Simulation summary

formula; space group; case; method; remark; result; measured
InAlN2; P3m1; +3% uniaxial strain along [0001], other dimensions held; PBE+D3; -; computed lowest direct band-gap energy E_dir 0.632 eV; Al0.5In0.5N (alloy, wurtzite, P63mc): optical gap 2.56 eV (film, sputtered on sapphire, degenerate n-type 10^20-10^21 cm-3, Burstein-Moss shifted)
rhombohedral NiRuSi4; R-3m; -; PET-OMat-S (machine-learned potential); -; compression modulus 150 GPa; -
trigonal GaInNAs; P3m1; +1.2% uniaxial deformation along [11-20]; DFT-PBEsol; -; "a-axis lattice constant 3.743 Å; c-axis length 12.42 Å; crystal density 5.979 g/cm3; mean NN distance 2.193 Å; smallest first-neighbour distance of arsenic 2.363 Å; distance from arsenic to the furthest atom in its first coordination sphere 2.671 Å"; -
orthorhombic FeAuKF5; Imma; -; PBE+U; -; average volume per atom 17.5 A^3/atom; -
trigonal ZrHf2C2N; P-3m1; at the lattice parameters of Hf2TaC2N; DFT-PBEsol; -; c-axis resistivity–mean free path product 22.16 10⁻¹⁶ Ω m²; -
hexagonal ordered Si0.5Sn0.5; P63mc; -; DFT-PBE; -; "crystal density 4.369 g/cm3; mean NN distance 2.623 Å; a-axis lattice constant 4.277 Å; c-axis length 7.045 Å; minimum distance from Sn to any other atom 2.623 Å"; -
cubic perovskite ZrBaO3; -; -1% uniaxial deformation along [111]; PW91; -; computed lowest direct band-gap energy E_dir 3.360 eV; unstrained ZrBaO3 (cubic perovskite, Pm-3m): smallest direct gap 5.3 eV (Gamma-Gamma)
rhombohedral double perovskite TaBiBa2O6; -; -; DFT-r2SCAN; -; effective mass of electrons 0.51 m_0; -
rhombohedral ordered RuGe0.75Si0.25; R3; (0001) in-plane biaxial strain of +1%; DFT-PBEsol; -; average volume per atom 14.0 A^3/atom; -
GaAl3P2As2; Pm; -1% biaxial strain in the (001) plane; DFT-HSE06; -; computed lowest direct band-gap energy E_dir 2.048 eV; -
Cd5S3Se2; R3m; +2% biaxial strain in the (0001) plane; Stillinger-Weber (force field); -; average volume per atom 26.7 A^3/atom; -
orthorhombic Ru2CaSrO6; Amm2; +0.8% uniaxial deformation along [001]; DFT-PBEsol; doubtful: the k-mesh, or the interpolation on it, may be too coarse; net magnetization 0.03 μ_B/atom; -
double perovskite OsLiBa2O6; -; (111) in-plane biaxial strain of -0.75%; DFT-PBE; -; net magnetization 0.05 μ_B/atom; -
hexagonal AlN; P63/mmc; -; DFT (LDA); -; computed Eg 1.80 eV; AlN (2H, P63mc): band gap 6.2 eV (300 K)
cubic WLi2O4; Fd-3m; (001) in-plane biaxial strain of -1.2%; DFT-PBEsol; -; "strain-induced change in total energy 1.247 meV atom⁻¹; avg. in-plane stress (+ = tension) -1.331 GPa"; -
orthorhombic HgCdSTe; Pmm2; (001) in-plane biaxial strain of +2%; MS2; doubtful: the gap is so narrow that the bands may be crossed or inverted; computed Eg 0.04 eV; -
L10 FeNi; -; starting from the P4/mmm structure; DFT (LDA); -; formation energy -0.04 eV/atom; -
cubic InN; F-43m; -; r²SCAN+rVV10; -; "HV (empirical estimate) 8.029 GPa; speed of sound (longitudinal, polycrystalline) 5.569 km s⁻¹; vt (polycrystal) 2.781 km s⁻¹; θD from the mean sound velocity 372.1 K"; "InN (P63mc): Vickers hardness 11.2 GPa; InN (wurtzite, P63mc): Debye temperature 660 K (calorimetric, calorimetry)"
HfZr3C4; Pm-3m; -; DFT-PBEsol; -; mean density of states in a window of roughly ±0.2 eV centred on EF 0.145 states/eV per atom; -
monoclinic YLiO2; -; -3.6% uniaxial deformation along [010]; DFT-r2SCAN; -; computed lowest direct band-gap energy E_dir 4.799 eV; -
tetragonal W3Ge2Si4; I4/mmm; (001) plane strained biaxially by +2.25%, remaining dimensions unchanged; revPBE; -; mean density of states in a window of roughly ±0.2 eV centred on EF 0.134 states/eV per atom; -
monoclinic Fe2SrSiO6; C2; -; PBE+U; -; formation energy -2.55 eV/atom; -
HfTiS4; P-3m1; +1% biaxial strain in the (0001) plane; PBE+D3(BJ); without LO-TO splitting; highest phonon wavenumber at q = 0 (without LO–TO splitting) 348 cm-1; -
monoclinic Sn2Ni3Ag2; Cm; (010) in-plane biaxial strain of -1.5%; DFT-PBEsol; -; "mean density of states in a window of roughly ±0.2 eV centred on EF 0.600 states/eV per atom; strain-induced change in total energy 3.508 meV atom⁻¹; avg. in-plane stress (+ = tension) -2.363 GPa"; -
PbSi2CGe2; P3m1; -; revPBE; -; average volume per atom 21.5 A^3/atom; -
monoclinic Ge2SiN4; Cc; -; PBE+D3(BJ); doubtful; hole eff. mass (directional harmonic avg.) 1.329 m_0; -
Mn3AsC; Pm-3m; -; MACE-MPA-0 (machine-learned potential); not the ground state; wavenumber of the lowest-lying optical phonon at the Brillouin zone centre (negative if imaginary) 37.77 cm-1; -
ZnO; F-43m; -2% biaxial strain in the (111) plane; GW (G₀W₀@PBE); -; computed lowest direct band-gap energy E_dir 1.693 eV; unstrained ZnO (zinc blende, F-43m): band gap 3.27 eV
orthorhombic TiHfMgO5; Amm2; (100) in-plane biaxial strain of -2%; DFT-PBEsol; -; "strain-induced change in total energy 11.29 meV atom⁻¹; avg. in-plane stress (+ = tension) -7.551 GPa"; -
trigonal VWS4; P-3m1; -; DFT-PBE; doubtful: it includes the strain energy of another functional's geometry; formation energy -0.91 eV/atom; -
cubic Ga4NiCo8Nb3; Pm-3m; -; DFT-PBE; -; formation energy -0.24 eV/atom; -
zinc-blende SnC; F-43m; -; DFT-PBE; -; "VRH Poisson's ratio 0.210; HV (empirical estimate) 12.18 GPa; speed of sound (longitudinal, polycrystalline) 5.844 km s⁻¹; vt (polycrystal) 3.540 km s⁻¹; θD from the mean sound velocity 454.2 K"; -